{"compound": "hydroxylated α-cristobalite SiO2(101) (single silanols, 4.9 OH/nm²)", "system": "band of the torsion of OH bonded to Si (mixed with the Si-O stretch of OH bonded to Hf and Si; one mode per cell) at the reacting site after the step O-HfCl2(OH)* + H2O → O-HfCl(OH)2* + HCl (earlier: HfCl4 binds at O-H and loses Cl as HCl, then H2O replaces the grafted group's Cl with OH, releasing HCl), 1.6 nm² cell", "method": "GGA-PBEsol", "remark": "such values missed their lab check in r2SCAN+rVV10; the product may have lower forms", "harmonic frequency ω [cm^-1]": 885}
{"compound": "Si(001)-(2×1) surface terminated with hydrogen except at the reaction site", "system": "band of the antisymmetric deformation of GeH3 bonded to Ge (2 modes per cell) at the reacting site after the step Ge2H6(g) → Ge2H5* + H* (at the two atoms of one dimer (bare Si and bare Ge)), 2.4 nm² cell", "method": "GGA-PBEsol", "remark": "the product may have lower forms", "intensity-weighted ⟨ν̃_harm⟩ [cm^-1]": 835}
{"compound": "bare (010) facet of β-phase Ga2O3", "system": "band of the symmetric Mo-O stretch of O bonded to Ga and Mo (mixed with the Ga-O stretch of O bonded to Ga and Mo; one mode per cell) at the reacting site after the step MoO2Cl2 → MoO2Cl* + Cl*, 1.4 nm² cell", "method": "GGA-PBEsol", "remark": "such values missed their lab check in r2SCAN+rVV10; other bonds also changed, which the equation doesn't show; the product may have lower forms", "harmonic frequency ω [cm^-1]": 858}
{"compound": "hydroxylated m-HfO2(-111) (2.3 terminal OH and 2.3 μ-OH per nm²)", "system": "band of the Hf-O stretch of OH bonded to two Hf (mixed with the bend of OH bonded to two Hf; 2 modes per cell) at the reacting site after the step O-H* + TaCl5 → O-TaCl4* + HCl, 1.3 nm² cell", "method": "rev-vdW-DF2", "remark": "such values missed their lab check in r2SCAN+rVV10; the product may have lower forms; less sure, as it couples to atoms that were held", "intensity-weighted ⟨ν̃_harm⟩ [cm^-1]": 500}
{"compound": "amorphous InGaZnO4 with 6.9 OH per nm²", "system": "band of the Ga-O stretch of OH bonded to Ga and Mo (one mode per cell) at the reacting site after the step O-H* + MoO2Cl2 → O-MoO2Cl* + HCl, 1.2 nm² cell", "method": "r2SCAN+rVV10", "remark": "such values missed their lab check in r2SCAN+rVV10; one small patch, and a learned potential made the glass; the product may have lower forms", "harmonic frequency ω [cm^-1]": 584, "harmonic band position after H → D exchange [cm^-1]": 556}